DFT results

TaWMo2Se8 [P-6m2] by LDA → mean density of states in a window of roughly ±0.4 eV centred on EF 0.196 states/eV per atom
InAl₅As₆ [P-3m1], Si_As center (site 2 of 3), 1 in 18 by r2SCAN+D3(BJ) → mean density of states in a window of roughly ±0.4 eV centred on EF 0.236 states/eV per atom
PdS₂ [Pbca], Au_Pd center, 25% Au by r²SCAN → mean density of states in a window of roughly ±0.4 eV centred on EF 0.354 states/eV per atom
Ag3Al4 [I4/mmm], Cu substituting for Ag (next to 12 Ag), 1 in 15 by r2SCAN+D3(BJ)-ATM → mean density of states in a window of roughly ±0.4 eV centred on EF 0.286 states/eV per atom